Simulation summary

Q: What does MACE-MPA-0 (machine-learned potential) give for a neutral Ge vacancy defect (VGe) (4-fold site) in Sr₂Ir₄AlGe₃ (P4̄m2, #115) (30-atom supercell, referenced to the pure elements)?
A: The formation energy E_f is 2.6 eV.

Q: What does rVV10 give for CaThI6 (C2/m)?
A: The conduction-band effective mass is 0.89 m_e.

Task: estimate the r2SCAN+D3(BJ) result for ZrPt₃S₃Se₅ (Pm, #6).
Answer: unit-cell parameter a 6.226 angstrom, unit-cell parameter b 3.666 angstrom and unit-cell edge length c 11.42 angstrom

Q: What does PBEsol give for a neutral Al vacancy defect (VAl) (site 2 of 2) in ordered Ga₀.₂₅Al₀.₇₅P (Amm2, #38) (32-atom host supercell) (remark: doubtful: the moment doesn't fit the electron count, so bands are partly filled on this k-mesh)?
A: The M_tot per cell is 1.332 Bohr magnetons and the maximum spin magnetic moment on a single atom is 0.173 Bohr magnetons.

Task: estimate the r²SCAN result for a neutral Zn vacancy defect (VZn) in CuZn₂Al (I4/mmm, #139) (36-atom supercell, referenced to the pure elements).
Answer: formation energy E_f 0.4 eV

Task: estimate the MACE-MPA-0 (machine-learned potential) result for Ge substituting for Sn (site 1 of 2) in Ni8AgCu4Sn3 (Pmmm) (1 in 6).
Answer: substitution energy -0.3 eV

Task: estimate the r²SCAN result for a Cd dopant on a Ga site (CdGa) in Y₂GaSnGe (P2₁/m, #11) (1 out of 6).
Answer: substitution energy 1.1 eV

Task: estimate the HSE06 result for a Ga dopant on a Pt site (GaPt) in CoPtGe₄ (R3̄m, #166) (1 out of 4).
Answer: electronic density of states near the Fermi level (within about 0.4 eV) 0.282 states/eV per atom

Task: estimate the LDA result for MnAl₁₁Au (Cm, #8).
Answer: electronic density of states near the Fermi level (within about 0.4 eV) 0.435 states/eV per atom

Task: estimate the PBEsol result for Mg₂HgZnSeS₃ (Cm, #8).
Answer: volume 23 Å3/atom

Q: What does r2SCAN+rVV10 give for a (112̄0) slab of La₂PtAl (R3m, #160) (9.1 Å slab)?
A: The theoretical band gap is 0.0 eV.

Task: estimate the HSE06 result for a neutral Ni vacancy defect (VNi) in nickel monoselenide (NiSe) (P3̄m1, #164) (Ni-rich limit, 36-atom supercell) (remark: doubtful: it includes the strain energy of another functional's geometry).
Answer: formation energy E_f 1.2 eV

Q: What does HSE06 give for Hf₂MnO₃ (P6̄2c, #190)?
A: The electronic density of states near the Fermi level (within about 0.4 eV) is 0.173 states/eV per atom, the maximum spin magnetic moment on a single atom is 4.164 Bohr magnetons and the formation energy referenced to the P6̄2m phases of HfO and MnO is 23.13 meV per atom.

Task: estimate the PBEsol result for a (100) slab of Pt₂ZnGa₂ (P4/mbm, #127) (10.4 Å slab).
Answer: vacuum work function 4.9 eV

Task: estimate the PBEsol result for ordered PdIn₀.₅Ga₀.₅ (P4/mmm, #123).
Answer: elastic stiffness c13 123.0 GPa, elastic stiffness c33 180.1 GPa, elastic stiffness c44 47.85 GPa, isotropic Poisson ratio (VRH) 0.382, aggregate compressional wave velocity V_P 4.288 km s⁻¹ and polycrystalline shear wave velocity 1.877 km s⁻¹

Q: What does LDA give for an Au dopant on a Cu site (AuCu) (6-fold site) in SrPtCu₄ (P6̄m2, #187) (1 out of 24) (remark: doubtful: it includes the strain energy of another functional's geometry)?
A: The substitution energy is -0.5 eV.

Task: estimate the mTASK result for the (100) surface of Ca2HfO4 (Pbam) (14.2 Å film).
Answer: ionization potential 5.4 eV

Q: What does SOGGA give for a neutral Pt vacancy (site 5 of 5) in Pt12GaSn3 (P4/mmm) (32-atom cell, from the pure elements) (remark: doubtful: it includes the strain energy of another functional's geometry)?
A: The formation energy E_f is 1.0 eV.

Q: What does optB88-vdW give for a (100) slab of LaAu₂GaSn (P4/nmm, #129) (4.5 Å slab)?
A: The vacuum work function is 3.6 eV.

Task: estimate the MACE-MPA-0 (machine-learned potential) result for Hf6MnP2 (P-62m).
Answer: G_Hill 38.19 GPa, VRH-averaged elastic modulus E 105.0 GPa, elastic stiffness c11 162.8 GPa, elastic stiffness c12 134.2 GPa, elastic stiffness c13 113.6 GPa and elastic stiffness c33 206.8 GPa

Q: What does TM give for a neutral Ga antisite on the Mn site (GaMn) in MnGaAlO₄ (Cmcm, #63) (28-atom host supercell) (remark: not the ground state; doubtful: the moment doesn't fit the electron count, so bands are partly filled on this k-mesh)?
A: The M_tot per cell is 15 Bohr magnetons and the maximum spin magnetic moment on a single atom is 4.505 Bohr magnetons.

Q: What does PBEsol give for a (001) slab of Mg₆Sn₅Bi (Immm, #71) (14.5 Å slab) (remark: doubtful)?
A: The vacuum work function is 3.9 eV.

Task: estimate the HSE06 result for a (001) slab of Ti₂Mo (I4/mmm, #139) (4.7 Å slab).
Answer: vacuum work function 3.3 eV

Task: estimate the HSEsol result for a (010) slab of GaAl₂As₃ (Cmc2₁, #36) (10.4 Å slab).
Answer: E_vac − E_CBM 3.7 eV